DFT results

aqueous [CeCl(OH)(H2O)6]²⁺, dodecahedral, singlet | ωB97M-V/SMD//B3LYP-D4 with 12 explicit outer waters | total intrinsic atomic orbital charge on the outer waters: 0.60 e
aqueous [Pd(C2H4NO2)(H2O)2]⁺, square planar, singlet, ligand bound by 1 amine N and 1 carboxyl O; ligand, in any protonation state: glycinate | ωB97M-V/SMD//B3LYP-D4 with 12 explicit outer waters | total intrinsic atomic orbital charge on the outer waters: 0.27 e
aqueous [RuF(OH)(H2O)4]²⁺, octahedral, triplet | ωB97M-V/SMD//B3LYP-D4 with 12 explicit outer waters | total intrinsic atomic orbital charge on the outer waters: 0.75 e
SnF(OH)2⁻ (aq), trigonal pyramidal, singlet | ωB97M-V/SMD//B3LYP-D4 with 12 explicit outer waters | total intrinsic atomic orbital charge on the outer waters: -0.39 e
aqueous [AsO2(HO2)2]⁻, tetrahedral, singlet, ligand bound by 2 O, protonated at O ×2; ligand, in any protonation state: peroxide | ωB97M-V/SMD//B3LYP-D4 with 12 explicit outer waters | total intrinsic atomic orbital charge on the outer waters: -0.16 e
aqueous-phase [Cu(NH3)3(OH)(H2O)]+, square pyramidal, doublet | ωB97M-V/SMD//B3LYP-D4 with 12 explicit outer waters | total intrinsic atomic orbital charge on the outer waters: -0.03 e
aqueous [Ru(C6H5O2)(H2O)4]²⁺, octahedral, doublet, ligand bound by 1 phenolic O and 1 phenolic OH, protonated at coordinated phenolic O; ligand, in any protonation state: catecholate | ωB97M-V/SMD//B3LYP-D4 with 12 explicit outer waters | total intrinsic atomic orbital charge on the outer waters: 0.77 e
aqueous [In(C6H12NO4)(H2O)3]²⁺, capped octahedral, singlet, ligand bound by 2 alcohol OH, 1 amine N and 1 carboxyl O, protonated at coordinated alcohol O ×2; ligand, in any protonation state: bicinate | ωB97M-V/SMD//B3LYP-D4 with 12 explicit outer waters | total intrinsic atomic orbital charge on the outer waters: 0.48 e
aqueous-phase [Au(C2H3N3)(H2O)]+, linear, singlet, ligand bound by 1 ring N, protonated at ring N; ligand, in any protonation state: 1,2,4-triazole | ωB97M-V/SMD//B3LYP-D4 with 12 explicit outer waters | total intrinsic atomic orbital charge on the outer waters: 0.24 e
Ta(C2O4)(OH)4⁻ (aq), octahedral, singlet, ligand bound by 2 carboxyl O; ligand, in any protonation state: oxalate | ωB97M-V/SMD//B3LYP-D4 with 12 explicit outer waters | total intrinsic atomic orbital charge on the outer waters: -0.11 e
aqueous [SnCl(H2O)5]³⁺, octahedral, singlet | ωB97M-V/SMD//B3LYP-D4 with 12 explicit outer waters | total intrinsic atomic orbital charge on the outer waters: 1.08 e
aqueous-phase [Pd(NO3)(H2O)3]+, square planar, singlet, ligand bound by 1 O; ligand, in any protonation state: nitrate | ωB97M-V/SMD//B3LYP-D4 with 12 explicit outer waters | total intrinsic atomic orbital charge on the outer waters: 0.40 e
aqueous-phase [Mn(C2H2N3)(H2O)5]+, octahedral, sextet, ligand bound by 1 ring N; ligand, in any protonation state: 1,2,4-triazole | ωB97M-V/SMD//B3LYP-D4 with 12 explicit outer waters | total intrinsic atomic orbital charge on the outer waters: 0.39 e
BF3(OH)⁻ (aq), tetrahedral, singlet | ωB97M-V/SMD//B3LYP-D4 with 12 explicit outer waters | total intrinsic atomic orbital charge on the outer waters: -0.19 e
[Au(NH3)2(H2O)2]³⁺ in aqueous solution, square planar, singlet | ωB97M-V/SMD//B3LYP-D4 with 12 explicit outer waters (remark: a structure keeps a stray imaginary mode) | total intrinsic atomic orbital charge on the outer waters: 0.77 e
[In(NH3)4(H2O)2]³⁺ in aqueous solution, octahedral, singlet | ωB97M-V/SMD//B3LYP-D4 with 12 explicit outer waters | total intrinsic atomic orbital charge on the outer waters: 0.59 e
[Ga(H2NSO3)(H2O)5]²⁺ in aqueous solution, octahedral, singlet, ligand bound by 1 sulfuryl O; ligand, in any protonation state: sulfamate | ωB97M-V/SMD//B3LYP-D4 with 12 explicit outer waters | total intrinsic atomic orbital charge on the outer waters: 0.76 e
aqueous-phase [Cu(C3H4N2)(OH)(H2O)3]+, square pyramidal, doublet, ligand bound by 1 ring N, protonated at ring N; ligand, in any protonation state: imidazole | ωB97M-V/SMD//B3LYP-D4 with 12 explicit outer waters | total intrinsic atomic orbital charge on the outer waters: 0.18 e
[ScF3(H2O)3] dissolved in water, octahedral, singlet | ωB97M-V/SMD//B3LYP-D4 with 12 explicit outer waters | total intrinsic atomic orbital charge on the outer waters: 0.21 e
[Hf(C3H6NO2)(OH)3(H2O)] dissolved in water, octahedral, singlet, ligand bound by 1 amine N and 1 carboxyl O; ligand, in any protonation state: L-alaninate | ωB97M-V/SMD//B3LYP-D4 with 12 explicit outer waters | total intrinsic atomic orbital charge on the outer waters: -0.02 e
MoCl6⁻ (aq), octahedral, doublet | ωB97M-V/SMD//B3LYP-D4 with 12 explicit outer waters | total intrinsic atomic orbital charge on the outer waters: -0.10 e
aqueous [NbCl6]⁻, octahedral, singlet | ωB97M-V/SMD//B3LYP-D4 with 12 explicit outer waters | total intrinsic atomic orbital charge on the outer waters: -0.07 e
Cu(C5H7NO4)(H2O)⁻ (aq), T-shaped, singlet, ligand bound by 1 amine N and 1 carboxyl O; ligand, in any protonation state: L-glutamate | ωB97M-V/SMD//B3LYP-D4 with 12 explicit outer waters | total intrinsic atomic orbital charge on the outer waters: -0.41 e
aqueous-phase [In(C4H4O5)(H2O)3]+, octahedral, singlet, ligand bound by 1 alcohol OH and 2 carboxyl O, protonated at coordinated alcohol O; ligand, in any protonation state: L-malate | ωB97M-V/SMD//B3LYP-D4 with 12 explicit outer waters | total intrinsic atomic orbital charge on the outer waters: 0.48 e
[Ru(C5HF6O2)(H2O)4]²⁺ in aqueous solution, octahedral, doublet, ligand bound by 2 carbonyl O; ligand, in any protonation state: hexafluoroacetylacetonate | ωB97M-V/SMD//B3LYP-D4 with 12 explicit outer waters | total intrinsic atomic orbital charge on the outer waters: 0.72 e
[TaF3(OH)2(H2O)] dissolved in water, octahedral, singlet | ωB97M-V/SMD//B3LYP-D4 with 12 explicit outer waters | total intrinsic atomic orbital charge on the outer waters: 0.28 e
[Au(C3H4N2)(OH)(H2O)2]²⁺ in aqueous solution, square planar, singlet, ligand bound by 1 ring N, protonated at ring N; ligand, in any protonation state: pyrazole | ωB97M-V/SMD//B3LYP-D4 with 12 explicit outer waters | total intrinsic atomic orbital charge on the outer waters: 0.56 e
aqueous [Bi(HO2)2(H2O2)(OH)(H2O)], square pyramidal, singlet, ligand bound by 2 O and 1 OH, protonated at O ×3 and coordinated O; ligand, in any protonation state: peroxide | ωB97M-V/SMD//B3LYP-D4 with 12 explicit outer waters | total intrinsic atomic orbital charge on the outer waters: 0.01 e
aqueous [Ti(NH3)(OH)4], trigonal bipyramidal, singlet | ωB97M-V/SMD//B3LYP-D4 with 12 explicit outer waters | total intrinsic atomic orbital charge on the outer waters: -0.01 e
aqueous-phase [Cu(C2H8N2)(H2O)]+, trigonal planar, singlet, ligand bound by 2 amine N; ligand, in any protonation state: ethylenediamine | ωB97M-V/SMD//B3LYP-D4 with 12 explicit outer waters | total intrinsic atomic orbital charge on the outer waters: 0.21 e
[Co(C2H4NO2)2(H2O)2] dissolved in water, octahedral, quartet, ligand bound by 2 amine N and 2 carboxyl O; ligand, in any protonation state: glycinate | ωB97M-V/SMD//B3LYP-D4 with 12 explicit outer waters | total intrinsic atomic orbital charge on the outer waters: -0.09 e
[ZrCl3(OH)(H2O)2] dissolved in water, octahedral, singlet | ωB97M-V/SMD//B3LYP-D4 with 12 explicit outer waters | total intrinsic atomic orbital charge on the outer waters: 0.38 e